## gaseous SeMeCl⁻, doublet, anion of: chloro(methyl)selenium
ωB97X-D3(BJ) results
Se–C distance: 1.942 angstrom
Se–Cl distance: 2.827 angstrom
C–Se–Cl interatomic angle: 84 deg

## gaseous Se(tBu)Cl⁻, doublet, anion of: (tert-butyl)chloroselenium
ωB97X-D3(BJ) results
center–ligand internuclear distance R(Se–C): 1.968 angstrom
Se–Cl distance: 2.848 angstrom
C–Se–Cl interatomic angle: 91 deg

## gaseous Se(vinyl)Cl⁻, doublet, anion of: chloro(vinyl)selenium
ωB97X-D3(BJ) results
center–ligand internuclear distance R(Se–C): 1.880 angstrom
Se–Cl distance: 2.789 angstrom
C–Se–Cl interatomic angle: 87 deg

## gaseous Se(vinyl)2
PBE0-D3(BJ) results
Se-L bond length (L bound through C): 1.889 angstrom
intrinsic atomic orbital partial charge on the central selenium: 0.27 e
Bader charge of the central Se atom: 0.33 e

## gaseous Se(iPr), name: isopropylselenium
ωB97X-D3(BJ) results
center–ligand internuclear distance R(Se–C): 1.950 angstrom

## gaseous SeMe(OEt)
PBE0-D3(BJ) results
Se-L bond length (L bound through C): 1.934 angstrom
Se-L bond length (L bound through O): 1.796 angstrom
intrinsic atomic orbital partial charge on the central selenium: 0.41 e
Bader charge of the central Se atom: 0.57 e

## gaseous Se(tBu)Cl, name: (tert-butyl)chloroselenium
ωB97X-D3(BJ) results
center–ligand internuclear distance R(Se–C): 1.964 angstrom
Se–Cl distance: 2.160 angstrom
C–Se–Cl interatomic angle: 100 deg

## gaseous SeMeCl
PBE0-D3(BJ) results
Se-L bond length (L bound through C): 1.932 angstrom
Se-L bond length (L bound through Cl): 2.163 angstrom
intrinsic atomic orbital partial charge on the central selenium: 0.28 e
Bader charge of the central Se atom: 0.41 e

## gaseous SeMe(NMe2)
PBE0-D3(BJ) results
Se-L bond length (L bound through C): 1.952 angstrom
Se-L bond length (L bound through N): 1.839 angstrom
intrinsic atomic orbital partial charge on the central selenium: 0.29 e
Bader charge of the central Se atom: 0.46 e

## gaseous SeMe(SiH3)⁺, doublet, cation of: methyl(silyl)selenium
ωB97X-D3(BJ) results
Se–C distance: 1.927 angstrom
Se–Si distance: 2.368 angstrom
C–Se–Si interatomic angle: 98 deg

## gaseous Se(CF3)Cl⁺, doublet, cation of: chloro(trifluoromethyl)selenium
ωB97X-D3(BJ) results
Se–C distance: 2.059 angstrom
Se–Cl distance: 2.051 angstrom
C–Se–Cl interatomic angle: 98 deg